Calculated properties

At the GGA-PBEsol level, tetragonal La1 N4 Sc3 in P4/mmm shows an elastic constant C33 of 307.3 GPa, an elastic constant C44 of 107.8 GPa, a VRH Poisson's ratio of 0.233, a longitudinal acoustic velocity (polycrystalline average) of 7.541 km s⁻¹, a polycrystalline transverse sound velocity of 4.451 km s⁻¹ and a Debye temperature (elastic) of 622.6 K.
At the GGA-PBEsol level, monoclinic Ba6 S1 Se3 Te2 in C2/m shows a mean electronic dielectric constant ε∞ of 5.728 and a n_avg (long-wavelength limit, mean over directions) of 2.393.